Relaxed structures from a DFT study of a C vacancy near the interface of nitrided SiO2 on the polar faces of 4H-SiC

They can include metastable forms and reference structures, such as a clean host or a free molecule. Learned potentials proposed many of the starting structures, and made any amorphous part.

A periodic cell (C82H3N13O62Si122), relaxed in r2SCAN:
282
Lattice="11.0972 0 0 -0.4268 11.089 0 -0.4669 -0.38 26.8402" pbc="T T T"
C 7.956 0.673 0.556
C 1.977 2.041 0.712
C 3.251 7.275 0.695
C 0.173 7.933 0.699
C 10.076 2.933 0.827
C 6.301 6.495 0.755
N 4.97 1.361 0.92
N 4.126 4.258 0.922
C 1.163 5.043 0.859
N 8.335 8.743 0.935
N 5.376 9.55 0.873
N 2.415 10.237 0.946
N 10.499 10.952 0.916
N 7.055 3.586 0.97
N 9.207 5.805 1.036
Si 9.688 1.121 1.331
Si 3.708 2.567 1.342
Si 4.996 7.838 1.282
Si 1.961 8.538 1.339
Si 10.009 9.265 1.32
Si 7.071 9.979 1.279
Si 1.536 0.308 1.365
Si 6.649 1.878 1.351
Si 0.718 3.32 1.434
Si 5.777 4.748 1.388
Si 2.895 5.495 1.404
Si 4.108 10.743 1.364
Si 8.718 4.132 1.473
Si -0.199 6.236 1.477
Si 8.001 7.033 1.455
C 9.647 1.127 3.238
C 6.684 1.834 3.241
C 3.658 2.564 3.237
C 5.74 4.784 3.224
C 4.97 7.757 3.196
C 1.97 8.488 3.235
C 10.093 9.217 3.23
C 7.105 9.999 3.211
C 1.543 0.363 3.254
C 0.701 3.327 3.299
C 2.829 5.549 3.272
C -0.152 6.279 3.326
C 4.12 10.719 3.252
C 8.759 4.096 3.366
C 7.931 6.993 3.357
Si 6.26 0.119 3.886
Si 3.257 0.849 3.888
Si 0.272 1.597 3.895
Si 8.372 2.357 3.921
Si 5.368 3.045 3.857
Si 2.419 3.816 3.905
Si 10.509 4.563 3.943
Si 4.522 6.05 3.863
Si 1.563 6.779 3.905
Si 9.661 7.515 3.934
Si 6.681 8.259 3.896
Si 3.696 8.993 3.866
Si 0.699 9.725 3.883
Si 8.814 10.477 3.865
Si 7.357 5.252 3.995
C 5.413 3.047 5.743
C 4.565 6.061 5.748
C 6.301 0.114 5.788
C 3.293 0.862 5.783
C 0.301 1.613 5.786
C 8.4 2.459 5.812
C 2.456 3.827 5.789
C 10.605 4.594 5.813
C 1.618 6.799 5.795
C 9.755 7.567 5.809
C 6.752 8.18 5.802
C 3.741 8.996 5.774
C 0.746 9.743 5.78
C 8.84 10.503 5.771
Si 5.876 4.806 6.212
Si 1.59 0.373 6.402
Si 9.684 1.159 6.408
Si 6.718 1.865 6.413
Si 3.727 2.587 6.397
Si 0.754 3.335 6.414
Si 2.887 5.555 6.402
Si -0.075 6.325 6.421
Si 5.022 7.756 6.415
Si 2.034 8.518 6.422
Si 10.141 9.285 6.425
Si 7.157 9.954 6.421
Si 4.158 10.724 6.411
Si 8.894 4.28 6.48
Si 8.146 6.932 6.504
C 5.932 4.838 8.193
C 1.609 0.375 8.284
C 9.71 1.119 8.284
C 6.729 1.87 8.303
C 3.763 2.607 8.276
C 0.765 3.343 8.295
C 8.875 4.107 8.332
C 2.911 5.566 8.281
C -0.096 6.319 8.301
C 5.022 7.773 8.306
C 2.035 8.518 8.322
C 10.148 9.275 8.319
C 7.154 9.994 8.312
C 4.165 10.729 8.31
C 8.037 7.06 8.373
Si -0.091 -0.091 8.942
Si 8.008 0.636 8.936
Si 5.024 1.37 8.934
Si 2.065 2.089 8.889
Si 10.127 2.844 8.883
Si 7.168 3.604 8.916
Si 4.2 4.337 8.891
Si 1.2 5.1 8.895
Si 6.315 6.548 8.924
Si 5.446 9.495 8.946
Si 9.314 5.818 8.982
Si 3.319 7.283 8.952
Si 0.324 8.034 8.961
Si 8.446 8.79 8.963
Si 2.456 10.242 8.956
C 10.12 2.842 10.732
C -0.08 -0.086 10.848
C 8.015 0.643 10.836
C 5.022 1.371 10.831
C 2.077 2.079 10.751
C 7.167 3.609 10.82
C 4.193 4.339 10.823
C 1.2 5.113 10.757
C 6.307 6.547 10.83
C 5.443 9.489 10.848
C 9.312 5.812 10.869
C 3.309 7.279 10.861
C 0.31 8.028 10.871
C 8.446 8.795 10.854
C 2.452 10.237 10.869
Si 0.765 3.343 11.163
Si 9.737 1.152 11.449
Si 6.728 1.884 11.441
Si 8.896 4.071 11.448
Si 8.02 7.059 11.447
Si 1.62 0.405 11.507
Si 3.74 2.612 11.452
Si 5.899 4.83 11.474
Si 2.884 5.547 11.48
Si -0.082 6.286 11.508
Si 5.017 7.756 11.491
Si 2.015 8.504 11.494
Si 10.149 9.293 11.491
Si 7.147 10.01 11.466
Si 4.169 10.733 11.465
C 0.763 3.337 12.887
C 9.753 1.179 13.349
C 6.712 1.894 13.314
C 8.023 7.068 13.312
C 3.72 2.623 13.366
C 8.928 4.058 13.37
C 5.932 4.84 13.393
C 2.858 5.51 13.425
C 4.997 7.731 13.417
C 1.997 8.494 13.381
C 10.142 9.323 13.4
C 7.136 10.02 13.353
C 4.165 10.721 13.358
C 1.621 0.426 13.499
C -0.096 6.262 13.458
Si 0.388 1.847 13.911
Si 8.433 2.367 13.938
Si 2.245 3.745 13.895
Si -0.345 4.391 13.914
Si 7.688 5.34 13.933
Si 3.713 8.991 13.938
Si 6.281 0.171 13.954
Si 3.362 0.899 14.007
Si 5.45 3.138 13.992
Si 9.704 7.593 13.968
Si 6.725 8.273 13.982
Si 8.831 10.563 13.96
Si 4.581 5.972 14.056
Si 1.599 6.739 14.092
Si 0.748 9.753 14.082
C 0.769 3.309 15.208
H 6.731 8.267 15.463
O 3.661 0.982 15.634
O 8.411 2.202 15.579
O 7.97 5.464 15.55
O 3.516 8.948 15.563
O 8.576 10.749 15.596
N 6.323 0.421 15.7
O 4.573 5.69 15.698
N 9.526 7.788 15.68
N 5.397 3.115 15.756
N 0.764 9.437 15.831
N 1.661 6.802 15.873
Si 7.944 0.766 16.207
Si 5.078 1.477 16.301
H 0.755 3.284 16.297
Si 2.162 8.445 16.305
Si 9.005 6.333 16.442
Si 5.027 4.504 16.736
O 10.377 5.457 16.708
Si -0.598 8.787 16.709
Si 0.632 6.265 17.187
O 6.137 5.18 17.717
O 0.053 7.695 17.734
O 7.931 0.882 17.787
O 3.927 3.939 17.832
O 8.239 6.784 17.764
O 2.616 8.427 17.834
O 9.774 9.698 17.834
O 4.92 1.529 17.918
Si 6.884 6.361 18.526
O 1.168 5.661 18.618
O 5.961 7.686 18.683
O 0.281 0.661 18.838
Si 4.003 2.598 18.758
O 2.521 1.991 18.968
Si 10.012 10.477 19.225
Si 7.625 0.393 19.288
O 6.028 10.352 19.325
Si 2.476 8.859 19.37
O 2.075 10.425 19.378
Si 1.725 0.745 19.576
Si 5.542 8.845 19.739
O 9.002 -0.247 19.8
O 7.434 5.82 19.938
Si 0.681 6.382 20.032
O 3.954 8.784 20.009
O 10.139 6.224 20.119
O 1.439 7.839 20.102
O 7.415 1.739 20.153
O 4.622 2.818 20.227
O -0.377 9.808 20.561
Si 8.801 5.532 20.758
O 8.919 3.904 20.883
O 6.245 8.449 21.133
O 1.417 0.865 21.178
Si 7.912 2.717 21.358
O 1.177 5.654 21.398
Si 5.116 2.62 21.75
Si 0.201 10.674 21.83
O 6.537 3.386 21.918
O 5.422 1.074 22.155
O 8.56 6.158 22.22
O 7.57 10.442 22.17
O 8.644 1.846 22.517
Si 6.589 9.211 22.499
O 10.511 0.045 22.769
O 3.971 3.116 22.763
O 1.247 9.899 22.797
Si 8.958 0.333 23.011
Si 1.272 5.781 23.003
O 5.272 9.798 23.224
O 2.315 6.933 23.445
Si 5.255 0.228 23.526
Si 7.709 6.621 23.492
O 7.314 8.175 23.46
O 1.822 4.377 23.552
O 6.376 5.713 23.66
O -0.122 6.106 23.744
O 3.695 0.229 23.868
Si 3.168 3.657 24.048
Si 2.014 10.359 24.157
O 8.616 0.005 24.579
O 4.563 7.314 24.694
O 6.12 0.833 24.777
O 4.19 4.672 24.791
Si 5.28 5.863 24.829
O 8.611 6.543 24.809
Si 2.966 7.527 24.791
O 2.556 9.065 24.936
O 1.469 0.131 25.113
O 2.607 2.53 25.068
Si 10.094 6.042 25.101
O -0.105 2.157 25.227
O 8.224 2.35 25.366
Si 7.577 0.839 25.521
O 9.922 4.463 25.473
Si 1.379 1.649 25.678
Si 9.681 2.907 25.843
O 2.495 6.701 26.114
O -0.321 7.133 26.129
O 6.124 5.878 26.204
H 0.73 4.663 26.609

A periodic cell (C82H3N13O62Si122), relaxed in r2SCAN:
282
Lattice="11.0972 0 0 -0.4268 11.089 0 -0.4669 -0.38 26.8402" pbc="T T T"
C 7.999 0.755 0.547
C 2.048 2.104 0.734
C 3.304 7.321 0.698
C 0.225 7.989 0.681
C 10.136 2.997 0.831
C 6.364 6.557 0.758
N 8.401 8.857 0.834
N 5.022 1.417 0.937
C 1.248 5.094 0.879
N 5.42 9.605 0.863
N 2.464 10.288 0.948
N 10.563 11.031 0.893
N 7.118 3.654 1.004
N 4.24 4.329 1.026
N 9.274 5.866 1.004
Si 7.122 10.06 1.233
Si 9.741 1.186 1.318
Si 5.044 7.887 1.275
Si 2.011 8.586 1.333
Si 10.067 9.347 1.272
Si 1.595 0.368 1.37
Si 6.697 1.946 1.365
Si 3.783 2.629 1.387
Si 0.779 3.375 1.449
Si 8.08 7.144 1.354
Si 4.154 10.793 1.366
Si 8.782 4.197 1.474
Si 5.89 4.828 1.492
Si 2.976 5.552 1.455
Si -0.132 6.285 1.465
C 9.691 1.183 3.22
C 8.023 7.177 3.198
C 5.011 7.799 3.191
C 2.008 8.521 3.23
C 10.155 9.298 3.185
C 7.144 10.085 3.162
C 1.594 0.416 3.257
C 6.72 1.893 3.254
C 3.734 2.626 3.281
C 0.752 3.373 3.318
C 2.915 5.591 3.323
C -0.096 6.316 3.315
C 4.153 10.758 3.253
C 8.822 4.164 3.367
C 5.924 4.882 3.385
Si 6.712 8.363 3.814
Si 8.852 10.525 3.836
Si 6.285 0.17 3.875
Si 3.302 0.895 3.902
Si 0.308 1.636 3.895
Si 8.406 2.394 3.91
Si 5.451 3.121 3.93
Si 2.464 3.854 3.934
Si 4.625 6.086 3.941
Si 1.614 6.806 3.916
Si 9.734 7.601 3.862
Si 3.726 9.023 3.863
Si 0.744 9.771 3.869
Si 10.541 4.599 3.954
Si 7.629 5.54 3.997
C 9.734 7.561 5.747
C 6.697 8.303 5.721
C 8.845 10.474 5.744
C 6.271 0.108 5.777
C 3.286 0.855 5.795
C 0.295 1.609 5.786
C 8.39 2.294 5.794
C 5.406 3.026 5.807
C 2.427 3.831 5.815
C 10.438 4.579 5.83
C 4.691 6.012 5.826
C 1.613 6.768 5.806
C 3.721 8.975 5.772
C 0.74 9.736 5.768
Si 7.995 7.027 6.196
Si 1.58 0.364 6.401
Si 9.692 1.093 6.399
Si 6.689 1.806 6.426
Si 3.703 2.576 6.426
Si 0.687 3.341 6.423
Si 2.923 5.538 6.431
Si -0.133 6.295 6.408
Si 5.026 7.76 6.414
Si 2.015 8.498 6.42
Si 10.132 9.26 6.396
Si 7.139 9.99 6.391
Si 4.139 10.704 6.412
Si 8.644 4.015 6.476
Si 5.974 4.663 6.504
C 7.968 6.961 8.189
C 1.578 0.342 8.283
C 9.687 1.077 8.278
C 6.7 1.826 8.319
C 3.721 2.575 8.304
C 0.725 3.318 8.3
C 8.813 4.042 8.329
C 2.882 5.538 8.306
C -0.137 6.288 8.283
C 5.001 7.751 8.305
C 2.007 8.489 8.319
C 10.118 9.232 8.29
C 7.127 9.963 8.285
C 4.137 10.7 8.31
C 5.837 4.766 8.369
Si 7.986 0.594 8.938
Si 4.989 1.336 8.948
Si 2.024 2.055 8.896
Si 10.091 2.805 8.883
Si 1.16 5.076 8.893
Si 9.259 5.77 8.91
Si 6.274 6.505 8.921
Si 0.291 7.997 8.945
Si 8.405 8.717 8.881
Si 5.421 9.467 8.941
Si -0.549 10.954 8.934
Si 7.123 3.548 8.984
Si 4.131 4.294 8.971
Si 3.292 7.256 8.956
Si 2.427 10.211 8.955
C 10.085 2.804 10.732
C -0.114 -0.128 10.84
C 7.986 0.6 10.835
C 4.987 1.338 10.844
C 2.037 2.042 10.758
C 1.16 5.082 10.756
C 9.264 5.774 10.823
C 6.278 6.515 10.828
C 8.408 8.734 10.798
C 5.411 9.458 10.843
C 7.133 3.558 10.864
C 4.136 4.299 10.876
C 3.279 7.245 10.864
C 0.278 7.991 10.855
C 2.42 10.204 10.868
Si 0.729 3.309 11.164
Si 9.706 1.112 11.445
Si 8.863 4.036 11.447
Si 7.986 7.015 11.433
Si 7.119 9.963 11.446
Si 1.584 0.367 11.507
Si 6.695 1.836 11.459
Si 3.697 2.571 11.477
Si 5.86 4.794 11.487
Si 2.839 5.516 11.5
Si -0.128 6.251 11.487
Si 4.987 7.723 11.489
Si 1.982 8.469 11.489
Si 10.111 9.247 11.464
Si 4.137 10.698 11.468
C 0.733 3.305 12.889
C 9.723 1.143 13.344
C 6.681 1.853 13.325
C 7.996 7.032 13.3
C 7.11 9.978 13.339
C 3.685 2.584 13.387
C 8.9 4.026 13.369
C 5.901 4.808 13.402
C 2.821 5.48 13.439
C -0.133 6.229 13.447
C 4.967 7.696 13.414
C 1.963 8.46 13.375
C 10.106 9.284 13.38
C 4.135 10.684 13.36
C 1.589 0.391 13.5
Si 0.356 1.814 13.91
Si 8.405 2.332 13.935
Si 2.211 3.712 13.906
Si -0.377 4.359 13.914
Si 7.659 5.308 13.933
Si 3.681 8.955 13.933
Si 8.801 10.525 13.949
Si 6.254 0.129 13.957
Si 3.332 0.86 14.019
Si 5.421 3.103 14.001
Si 9.672 7.559 13.961
Si 6.696 8.235 13.972
Si 4.549 5.94 14.062
Si 1.561 6.709 14.09
Si 0.712 9.719 14.071
C 0.731 3.276 15.211
O 7.944 5.439 15.549
H 6.707 8.229 15.454
O 3.64 0.943 15.645
O 8.391 2.165 15.576
O 3.485 8.915 15.557
O 8.551 10.709 15.587
N 6.301 0.382 15.704
O 4.553 5.664 15.704
N 9.5 7.762 15.675
N 5.379 3.084 15.764
N 0.731 9.411 15.822
N 1.625 6.777 15.871
Si 7.924 0.728 16.203
Si 5.059 1.443 16.306
H 0.715 3.25 16.3
Si 2.128 8.42 16.299
Si 8.979 6.309 16.441
Si 5.015 4.481 16.741
O 10.349 5.431 16.715
Si -0.628 8.765 16.707
Si 0.604 6.243 17.188
O 6.119 5.166 17.727
O 0.024 7.673 17.732
O 7.922 0.849 17.782
O 3.914 3.92 17.836
O 8.215 6.769 17.761
O 2.589 8.414 17.827
O 9.763 9.682 17.841
O 4.905 1.502 17.923
Si 6.868 6.347 18.536
O 1.156 5.649 18.617
O 5.949 7.673 18.709
O 0.264 0.652 18.839
Si 3.99 2.579 18.756
O 2.504 1.986 18.958
Si 10.004 10.463 19.233
Si 7.617 0.375 19.287
O 6.016 10.34 19.335
Si 2.46 8.854 19.361
O 2.062 10.421 19.366
Si 1.712 0.74 19.569
O 8.992 -0.266 19.804
Si 5.526 8.837 19.757
O 7.43 5.817 19.948
Si 0.678 6.377 20.029
O 3.935 8.777 20.005
O 7.411 1.73 20.141
O 10.137 6.218 20.122
O 1.421 7.84 20.095
O 4.612 2.796 20.223
O -0.378 9.813 20.577
Si 8.801 5.522 20.759
O 8.921 3.894 20.861
O 1.421 0.869 21.172
O 6.213 8.46 21.163
Si 7.911 2.713 21.34
O 1.194 5.66 21.394
Si 5.118 2.618 21.743
Si 0.21 10.685 21.84
O 6.538 3.391 21.897
O 5.433 1.078 22.162
O 8.574 6.133 22.229
O 7.597 10.434 22.176
O 8.642 1.849 22.503
Si 6.604 9.216 22.521
O 10.525 0.065 22.78
O 3.976 3.129 22.751
O 1.262 9.927 22.815
Si 8.969 0.344 23.01
Si 1.297 5.799 22.997
O 5.319 9.825 23.282
O 2.359 6.932 23.445
Si 7.732 6.614 23.5
O 7.342 8.168 23.459
Si 5.284 0.256 23.55
O 1.823 4.387 23.552
O 6.398 5.712 23.673
O -0.094 6.161 23.727
O 3.724 0.241 23.891
Si 3.18 3.677 24.036
Si 2.036 10.377 24.175
O 8.625 0.044 24.581
O 4.596 7.333 24.705
O 6.147 0.908 24.78
O 4.193 4.697 24.774
Si 5.295 5.872 24.834
O 8.64 6.542 24.817
Si 2.996 7.537 24.794
O 2.569 9.07 24.94
O 1.511 0.155 25.144
O 2.651 2.555 25.075
Si 10.139 6.081 25.095
O -0.054 2.177 25.243
O 8.282 2.41 25.361
Si 7.609 0.91 25.518
O 10.017 4.5 25.469
Si 1.43 1.678 25.7
Si 9.742 2.952 25.846
O 2.535 6.714 26.125
O -0.273 7.18 26.112
O 6.123 5.853 26.215
H 0.836 4.711 26.63

A periodic cell (C82H3N13O62Si122), relaxed in r2SCAN:
282
Lattice="11.0972 0 0 -0.4268 11.089 0 -0.4669 -0.38 26.8402" pbc="T T T"
C 8.012 0.669 0.543
C 2.067 2.028 0.712
C 3.313 7.264 0.703
C 0.236 7.917 0.69
C 10.177 2.892 0.763
C 6.366 6.488 0.784
N 5.033 1.35 0.925
C 1.251 5.031 0.864
N 8.394 8.737 0.926
N 5.428 9.538 0.874
N 2.478 10.219 0.942
N 10.576 10.924 0.898
N 7.125 3.58 0.975
N 4.244 4.266 1.016
N 9.279 5.793 1.009
Si 9.764 1.094 1.292
Si 5.05 7.828 1.296
Si 2.018 8.524 1.338
Si 10.071 9.245 1.313
Si 7.125 9.972 1.267
Si 1.607 0.291 1.361
Si 6.706 1.874 1.352
Si 3.797 2.564 1.378
Si 0.803 3.298 1.409
Si 8.822 4.089 1.392
Si 2.979 5.494 1.439
Si 8.07 7.023 1.445
Si 4.163 10.732 1.366
Si 5.896 4.756 1.481
Si -0.129 6.222 1.466
C 9.72 1.08 3.195
C 6.734 1.831 3.24
C 8.923 3.996 3.224
C 5.008 7.754 3.21
C 2.007 8.477 3.235
C 10.14 9.194 3.23
C 7.144 9.994 3.195
C 1.604 0.349 3.253
C 3.756 2.574 3.278
C 0.797 3.296 3.275
C 2.915 5.547 3.304
C -0.096 6.261 3.315
C 7.997 6.984 3.345
C 4.16 10.715 3.254
C 5.93 4.811 3.374
Si 8.447 2.29 3.849
Si 8.853 10.448 3.847
Si 6.291 0.122 3.883
Si 3.31 0.857 3.9
Si 0.326 1.576 3.874
Si 5.471 3.085 3.931
Si 2.49 3.811 3.914
Si 10.608 4.519 3.883
Si 4.615 6.052 3.928
Si 1.607 6.768 3.914
Si 9.692 7.491 3.936
Si 6.708 8.262 3.881
Si 3.718 8.995 3.871
Si 0.73 9.712 3.882
Si 7.714 5.177 3.997
C 8.427 2.31 5.739
C 6.264 0.168 5.786
C 3.3 0.902 5.794
C 0.306 1.597 5.767
C 5.502 3.196 5.818
C 2.461 3.842 5.796
C 10.587 4.551 5.76
C 4.527 6.117 5.805
C 1.554 6.797 5.803
C 9.583 7.457 5.821
C 6.635 8.327 5.779
C 3.675 9.035 5.78
C 0.693 9.72 5.78
C 8.825 10.462 5.753
Si 8.831 4.083 6.2
Si 1.579 0.368 6.395
Si 9.698 1.093 6.379
Si 6.718 1.893 6.414
Si 3.761 2.647 6.42
Si 0.75 3.324 6.395
Si 2.847 5.576 6.423
Si -0.164 6.288 6.409
Si 4.944 7.829 6.428
Si 1.98 8.518 6.427
Si 10.068 9.218 6.419
Si 7.111 10.023 6.412
Si 4.132 10.753 6.417
Si 5.875 5.033 6.505
Si 7.768 7.015 6.498
C 8.764 4.148 8.157
C 1.568 0.378 8.276
C 9.671 1.122 8.257
C 6.693 1.889 8.303
C 3.72 2.628 8.296
C 0.717 3.354 8.273
C 2.851 5.582 8.302
C -0.161 6.319 8.285
C 4.963 7.804 8.324
C 1.981 8.527 8.326
C 10.092 9.271 8.31
C 7.105 10.019 8.307
C 4.122 10.749 8.315
C 5.806 4.863 8.368
C 7.937 7.083 8.368
Si 10.055 2.876 8.806
Si -0.135 -0.088 8.927
Si 7.967 0.654 8.93
Si 4.982 1.39 8.94
Si 2.015 2.095 8.882
Si 7.103 3.627 8.915
Si 1.137 5.113 8.889
Si 9.231 5.83 8.911
Si 4.111 4.349 8.966
Si 6.235 6.582 8.995
Si 3.261 7.3 8.967
Si 0.267 8.035 8.953
Si 8.388 8.803 8.957
Si 5.398 9.521 8.957
Si 2.411 10.252 8.957
C 2.02 2.09 10.745
C 10.051 2.872 10.674
C -0.132 -0.073 10.835
C 7.965 0.657 10.828
C 4.971 1.39 10.836
C 7.117 3.625 10.819
C 1.141 5.128 10.751
C 9.243 5.821 10.823
C 8.392 8.808 10.849
C 4.117 4.35 10.873
C 6.244 6.576 10.875
C 3.255 7.292 10.875
C 0.255 8.039 10.863
C 5.391 9.508 10.858
C 2.402 10.25 10.869
Si 0.702 3.357 11.139
Si 9.684 1.174 11.421
Si 6.679 1.9 11.439
Si 8.839 4.09 11.431
Si 7.967 7.073 11.446
Si 1.567 0.417 11.502
Si 3.679 2.621 11.468
Si 5.84 4.844 11.489
Si 2.818 5.562 11.501
Si -0.147 6.296 11.486
Si 4.958 7.779 11.516
Si 1.96 8.518 11.496
Si 10.097 9.306 11.482
Si 7.097 10.026 11.464
Si 4.118 10.751 11.47
C 0.704 3.346 12.866
C 9.702 1.197 13.325
C 6.662 1.908 13.311
C 7.979 7.08 13.312
C 3.663 2.631 13.379
C 8.878 4.072 13.352
C 5.883 4.852 13.405
C 2.801 5.524 13.439
C -0.15 6.274 13.445
C 4.944 7.747 13.436
C 1.946 8.509 13.382
C 10.093 9.335 13.393
C 7.089 10.033 13.35
C 4.114 10.736 13.361
C 1.569 0.439 13.498
Si 0.333 1.86 13.896
Si 8.384 2.381 13.926
Si 2.185 3.755 13.888
Si -0.399 4.403 13.898
Si 7.643 5.351 13.931
Si 3.662 9.009 13.943
Si 8.785 10.579 13.945
Si 6.235 0.183 13.952
Si 3.311 0.91 14.018
Si 5.4 3.148 13.997
Si 9.657 7.605 13.965
Si 6.679 8.287 13.984
Si 4.529 5.983 14.071
Si 1.545 6.756 14.091
Si 0.697 9.767 14.081
C 0.708 3.319 15.19
O 7.947 5.466 15.546
H 6.699 8.281 15.465
O 3.619 0.988 15.644
O 8.371 2.212 15.568
O 3.467 8.978 15.568
O 8.545 10.764 15.582
N 6.286 0.429 15.696
O 4.536 5.697 15.713
N 9.493 7.793 15.679
N 5.357 3.12 15.759
N 0.718 9.454 15.832
N 1.62 6.823 15.871
Si 7.909 0.774 16.198
Si 5.041 1.481 16.303
H 0.694 3.295 16.279
Si 2.117 8.466 16.307
Si 8.984 6.333 16.438
Si 5.003 4.51 16.744
O 10.358 5.461 16.707
Si -0.637 8.794 16.71
Si 0.606 6.278 17.188
O 6.129 5.174 17.717
O 0.019 7.705 17.737
O 7.909 0.874 17.778
O 8.232 6.775 17.769
O 2.578 8.448 17.834
O 9.739 9.706 17.837
O 4.902 1.528 17.921
O 3.916 3.946 17.853
Si 6.884 6.343 18.535
O 1.165 5.672 18.608
O 5.966 7.669 18.7
O 0.306 0.647 18.824
Si 4.004 2.603 18.773
O 2.523 2.004 18.998
Si 10.018 10.482 19.223
Si 7.627 0.39 19.285
O 6.047 10.332 19.34
Si 2.476 8.862 19.377
O 2.1 10.434 19.414
Si 1.734 0.747 19.589
O 9.02 -0.206 19.804
Si 5.548 8.829 19.752
O 7.448 5.794 19.941
Si 0.695 6.377 20.035
O 3.958 8.767 20.001
O 7.406 1.739 20.143
O 10.155 6.211 20.129
O 1.44 7.84 20.108
O 4.649 2.816 20.23
O -0.371 9.806 20.557
Si 8.818 5.508 20.758
O 8.948 3.88 20.869
O 1.407 0.869 21.186
O 6.235 8.425 21.152
Si 7.937 2.698 21.348
O 1.215 5.643 21.391
Si 5.155 2.611 21.749
Si 0.219 10.659 21.832
O 6.574 3.379 21.924
O 5.463 1.064 22.152
O 8.582 6.12 22.225
O 7.612 10.396 22.153
O 8.672 1.809 22.492
Si 6.619 9.182 22.51
O 10.538 0.009 22.789
O 4.014 3.11 22.762
O 1.284 9.887 22.783
Si 8.982 0.3 22.998
Si 1.319 5.762 22.997
O 5.327 9.796 23.255
O 2.379 6.896 23.448
Si 5.299 0.227 23.529
O 1.855 4.351 23.549
Si 7.746 6.588 23.504
O 7.347 8.14 23.463
O 6.418 5.678 23.688
O -0.074 6.108 23.73
O 3.735 0.213 23.851
Si 3.21 3.647 24.045
Si 2.06 10.336 24.142
O 8.627 -0.023 24.563
O 4.618 7.298 24.713
O 6.154 0.856 24.777
O 4.216 4.665 24.799
O 8.661 6.511 24.814
Si 3.02 7.504 24.794
Si 5.32 5.84 24.853
O 2.604 9.041 24.916
O 1.535 0.103 25.119
O 2.686 2.513 25.073
Si 10.151 6.025 25.093
O -0.007 2.136 25.178
O 8.302 2.337 25.334
Si 7.618 0.84 25.508
O 10.01 4.44 25.452
Si 1.462 1.625 25.674
Si 9.775 2.874 25.795
O 2.545 6.69 26.125
O -0.264 7.12 26.119
O 6.152 5.837 26.233
H 0.831 4.67 26.614
